DFT results

1. Sr2SnO2S2 (space group C2/m), (010) surface, 5.7 Å film: DFT (PBEsol) electron affinity 2.39 eV
2. KTe (space group P6₃/mmc, #194), (112̄0) surface plane, 11.1 Å thin film: DFT-LDA electron affinity 3.05 eV
3. BPSe₄ (space group I4̄, #82), (100) surface plane, 5.6 Å thin film: HSE06 hybrid DFT electron affinity 4.03 eV
4. ZnCd₄SeTe₄ (space group Cm, #8), (010) surface plane, 6.7 Å thin film: MS0 electron affinity 3.69 eV
5. Ga2V2O7 (space group C2/m), (010) surface, 12.8 Å film: r2SCAN+rVV10 electron affinity 4.93 eV
6. Zn₂KCsAs₂ (space group P3̄m1, #164), (112̄0) surface plane, 8.4 Å thin film: DFT (PBEsol) electron affinity 2.41 eV
7. ZrCu₂Na₂S₄ (space group C2/m, #12), (010) surface plane, 3.7 Å thin film: HSE12s electron affinity 2.57 eV
8. Ga₆P₅As (space group P31m, #157), (101̄0) surface plane, 11.6 Å thin film: SOGGA electron affinity 3.89 eV